{"formula": "diamond cubic Si", "sg": "Fd3̄m", "case": "Fe in an interstitial position, charge +1, spin 3/2, about C3v symmetry, nucleus: Si with 4 Si at 2.35 to 2.42 Å and 1 Fe at 2.43 Å, 2.43 Å from the atom with the most spin, mean of 3 alike", "xc": "DD-PBE0 on HSE06 geometries", "remark": "the isotropic part lacks core polarization", "isotropic part of the ²⁹Si hyperfine tensor [MHz]": 0.13, "A_dip(²⁹Si) (A∥ = A_iso + 2A_dip) [MHz]": 1.45}